First-principles data

1. rutile modification of TiO₂, (001) film clamped to the lattice of WO2, space group I-4: r²SCAN+rVV10 (remark: not checked against measurements) normalized projection of the VBM onto O atoms 0.95, normalized projection of the VBM onto Ti atoms 0.05, CBM Ti fraction 0.94, CBM O fraction 0.06
2. CO adsorbed on the Cl-precovered (2.4 nm⁻²), Si-terminated (112) surface of tetragonal MoSi₂, 1.65 nm² cell: RPBE//rev-vdW-DF2 (remark: the same calculation in rev-vdW-DF2 missed its lab check on clean surfaces) adsorption energy E_ads (negative = bound) -0.49 eV
3. O vacancy with added 2 F near the interface of amorphous Al2O3 on β-Ga2O3(-201), 1.1 Å into the amorphous Al2O3 from interface 1: r²SCAN (remark: one site in one model; a lower structure may be missing; not checked against measurements) passivation reaction energy (negative if exothermic) exchanging atoms with F2 molecules (Fermi level at mid-gap of β-Ga2O3) -7.63 eV, passivation reaction energy (negative if exothermic) from 2 HF, releasing H2 (Fermi level at mid-gap of β-Ga2O3) -1.99 eV
4. F-doped amorphous Ga-Zn-O (one F_O, Ga:Zn = 1:1), at an O site originally bonded to Ga at 1.89 Å, Zn at 1.94 Å, Zn at 1.97 Å, Zn at 2.05 Å, Fermi level at the conduction band minimum, against ½F2 and ½O2: HSE06 (relaxed in HSE06) (remark: a learned potential made the glass; not checked against measurements; one site in one model; includes a lasting rearrangement of the glass) E^f (q = +1) 0.17 eV, E^f (q = -1) -0.09 eV
5. the gas-phase dissociative electron attachment e⁻ + WF2Cl3 → WFCl3⁻ + F: r²SCAN-D4//ωB97X-D3(BJ) (remark: not checked against measurements) thermochemical threshold at 0 K 2.72 eV
6. gaseous PtMe2, name: dimethylplatinum: B2GP-PLYP-D3(BJ)//ωB97X-D3(BJ) (remark: not checked against measurements) vertical ionization potential 8.47 eV, adiabatic ionization energy 8.43 eV, adiabatic EA 0.78 eV, vertical detachment energy of the anion 1.99 eV
7. bare W(110) versus amorphous Si3N4 with 4.3 NH2 and 4.3 NH per nm², initial uptake of MoCl5 after the inhibitor 1,2,4-triazole (100 Pa; a full layer wherever it stays), precursor at 10 Pa: transition-state theory on optB88-vdW//r²SCAN+rVV10 (no better than guessing on published processes) (remark: r2SCAN+rVV10 missed its lab check on sticking probabilities; first steps on ideal surfaces, not a film's selectivity; one patch of a glass that a learned potential made; the limits are for a further step that takes 1 s or no time; the slab has a lower form; this approach missed its lab check on selectivity; uptake on Si3N4 may be too high; uptake on W(110) may be too high) lower limit of log10 of the uptake-rate ratio W(110)/Si₃N₄ at 400 °C 12.6, lower limit of log10 of the uptake-rate ratio W(110)/Si₃N₄ at 550 °C 11.3, upper bound for the uptake rate on W(110) relative to that on Si₃N₄, as log10, at 400 °C 16.7, upper bound for the uptake rate on W(110) relative to that on Si₃N₄, as log10, at 550 °C 14.7
8. coherent interface of Rh(111) with Ru(0001), matched at 1:1 surface cells, rotated by 0°, Ru strained by -0.6% and -0.6%: r²SCAN (remark: an idealized interface) lowest formation energy of an interfacial Rh vacancy (against bulk Rh) 1.78 eV, lowest formation energy of an interfacial Rh interstitial (against bulk Rh) 6.50 eV